the reaction Al(CH3CH(CH2)CH3)I2* → Al(CH3CH(CH2)CH3)I* + I* on Al/Sc-terminated Al3Sc(111)
functional: r2SCAN+rVV10//rev-vdW-DF2
remark: the same calculation in rev-vdW-DF2 missed its lab check
Ea from the adsorbed reactant: 0.10 eV
transition-state energy referenced to the vapour-phase reactant: -2.38 eV

*HCOOH → *CHOH + *O over Co(0001)
functional: rev-vdW-DF2
remark: this method missed its lab check; the barrier may be far too high, as the path may not begin at the reactant's lowest pose
Ea from the adsorbed reactant: 0.74 eV
transition-state energy referenced to the vapour-phase reactant: 0.09 eV

fragmentation of adsorbed CHCN into CH and CN adspecies on Si-terminated CoSi₂(111)
functional: RPBE//rev-vdW-DF2
Ea from the adsorbed reactant: 1.44 eV

*SiH(CH₃)₂ → *Si(CH₃)₂ + *H over Mo(110)
functional: r2SCAN+rVV10//rev-vdW-DF2
remark: the same calculation in rev-vdW-DF2 missed its lab check
Ea from the adsorbed reactant: 0.14 eV

SiHF* → SiF* + H* on the Si-terminated TaSi₂(101̄2) surface
functional: rev-vdW-DF2
remark: this method missed its lab check; the surface itself rearranges
Ea from the adsorbed reactant: 0.12 eV

Al(C₂H₅)Br₂ dissociation into AlBr₂ and C₂H₅ on the Al-terminated (110) surface of γ-TiAl
functional: r2SCAN+rVV10//rev-vdW-DF2
remark: the same calculation in rev-vdW-DF2 missed its lab check; the slab's lower magnetic state isn't used
Ea from the adsorbed reactant: 0.28 eV
transition-state energy referenced to the vapour-phase reactant: -1.71 eV

the reaction cyclo[C(C(CH)(CH3))CHCHC(CH2)CHCH]* → cyclo[C(C(C)(CH3))CHCHC(CH2)CHCH]* + H* on Ru(0001)
functional: r2SCAN+rVV10//rev-vdW-DF2
remark: the same calculation in rev-vdW-DF2 missed its lab check
Ea from the adsorbed reactant: 0.26 eV

Ta(CH₃O)₃(NH₃)* → Ta(CH₃O)₃* + NH₃* on the N-terminated ε-TaN(101̄1) surface
functional: optB88-vdW//rev-vdW-DF2
remark: the same calculation in rev-vdW-DF2 missed its lab check
Ea from the adsorbed reactant: 0.91 eV